At the r2SCAN+rVV10 level, Pr(NH2SO3)3·2H2O (space group P-1, #2) shows an effective mass of holes at 2° to the b-axis of 11 mₑ and an effective mass of holes at 23° to the a-axis of 48 mₑ.
At the r2SCAN+rVV10 level, KZnPuTe3 (space group Cmcm) shows a hole mass parallel to the c-axis of 0.23 mₑ, an a-axis hole effective mass of 0.95 mₑ and a b-axis hole mass mh,b of 1.9 mₑ.
At the r2SCAN+U+rVV10 level, KFe2I8 (space group C2/m, #12) shows a b-axis hole mass mh,b of 2.4 mₑ, a hole eff. mass (30° from [101]) of 4.2 mₑ and a hole eff. mass (5° from [10−1]) of 13 mₑ.
According to r²SCAN, Sc6RhO12 (space group R-3, #148) has a m* of holes parallel to the (001) plane of 5.5 mₑ and a hole mass parallel to the c-axis of 4.4 mₑ.
According to r2SCAN+rVV10, K2ErPuTe4 (space group P2/m, #10) has an effective mass of holes at 3° to the a-axis of 0.33 mₑ, a b-axis hole mass mh,b of 1.1 mₑ and a hole eff. mass (3° from ab-plane normal) of 4.4 mₑ.
According to r²SCAN, ZnNbF6 (space group P312) has a m* of holes parallel to the (001) plane of 26 mₑ and a hole mass parallel to the c-axis of 36 mₑ.
At the r2SCAN+rVV10 level, hexagonal Bi2Ge2Te5 (space group P-3m1, #164) shows a m* of holes parallel to the (001) plane of 0.16 mₑ and a hole mass parallel to the c-axis of 0.61 mₑ.
At the r2SCAN+rVV10 level, C11H12NO5P (space group P21, #4) shows a b-axis hole mass mh,b of 21 mₑ and a m* of holes at 24° from the normal to (100) of 49 mₑ.
At the r2SCAN+rVV10 level, Tl2BiAuCl6 (space group P1, #1) shows a hole eff. mass (12° from [01−1]) of 0.59 mₑ, an effective mass of holes at 10° to the a-axis of 1.0 mₑ and a hole eff. mass (13° from [111]) of 4.5 mₑ.
According to r²SCAN, Li2PbNpSe4 (space group P2/m, #10) has a hole eff. mass (16° from ab-plane normal) of 0.39 mₑ, a b-axis hole mass mh,b of 0.98 mₑ and an effective mass of holes at 16° to the a-axis of 3.1 mₑ.
At the r2SCAN+rVV10 level, Hg2CdS3 (space group Cc, #9) shows a hole eff. mass (12° from ab-plane normal) of 0.73 mₑ, an effective mass of holes at 12° to the a-axis of 0.78 mₑ and a b-axis hole mass mh,b of 0.81 mₑ.
At the r2SCAN+rVV10 level, SrSn4Te6 (space group P1, #1) shows a m* of holes at 10° from the normal to (100) of 0.29 mₑ, a hole eff. mass (26° from [01−1]) of 0.84 mₑ and a hole eff. mass (5° from [011]) of 0.93 mₑ.
According to r²SCAN, K3CuGe4 (space group Pmmn) has a hole mass parallel to the c-axis of 0.20 mₑ and an a-axis hole effective mass of 1.5 mₑ.
According to r2SCAN+U, Na2CeNpCl8 (space group P-1, #2) has a hole eff. mass (3° from [110]) of 16 mₑ.
According to r²SCAN, AgMg(CO3)2 (space group P-1, #2) has an effective mass of holes at 2° to the a-axis of 1.6 mₑ, a hole eff. mass (27° from [01−1]) of 9.0 mₑ and a hole eff. mass (18° from ab-plane normal) of 44 mₑ.
At the r2SCAN+rVV10 level, Cs2PuO5 (space group P4/mmm, #123) shows a m* of holes parallel to the (001) plane of 3.2 mₑ and a hole mass parallel to the c-axis of 2.9 mₑ.
According to r2SCAN+rVV10, Cs2CdBr4 (space group Pnma) has a b-axis hole mass mh,b of 0.50 mₑ, a hole mass parallel to the c-axis of 12 mₑ and an a-axis hole effective mass of 14 mₑ.
At the r2SCAN+rVV10 level, LiTlSnSe2 (space group C2/m, #12) shows an effective mass of holes at 4° to the a-axis of 0.26 mₑ, a hole eff. mass (4° from ab-plane normal) of 0.56 mₑ and a b-axis hole mass mh,b of 0.76 mₑ.
According to r2SCAN+rVV10, C17H13FN2OS (space group P-1, #2) has a hole effective mass at 11° from the normal to the ac plane of 1.8 mₑ, a hole effective mass at 10° from the c axis of 8.8 mₑ and an effective mass of holes at 24° to the a-axis of 20 mₑ.
According to r²SCAN, Cs2Pd(N3)4 (space group P21/c, #14) has a hole effective mass at 16° from the c axis of 7.6 mₑ, a b-axis hole mass mh,b of 7.9 mₑ and a m* of holes at 16° from the normal to (100) of 19 mₑ.
At the r2SCAN+rVV10 level, Rb2RhCl4F2 (space group C2/m, #12) shows a b-axis hole mass mh,b of 4.8 mₑ, an effective mass of holes at 4° to the a-axis of 5.4 mₑ and a hole eff. mass (4° from ab-plane normal) of 17 mₑ.
At the r2SCAN+U level, Tl2CuUBr8 (space group P2/m) shows a b-axis hole mass mh,b of 2.2 mₑ and a hole eff. mass (2° from [101]) of 20 mₑ.
At the r²SCAN level, Na4Ga2S5 (space group P21/c) shows a b-axis hole mass mh,b of 0.73 mₑ, a hole eff. mass (29° from [101]) of 2.6 mₑ and a hole eff. mass (17° from [10−1]) of 6.6 mₑ.
According to r2SCAN+rVV10, Ag2CdP2S6 (space group C2/c, #15) has a b-axis hole mass mh,b of 0.97 mₑ, an effective mass of holes at 2° to the a-axis of 1.6 mₑ and a hole eff. mass (2° from ab-plane normal) of 4.5 mₑ.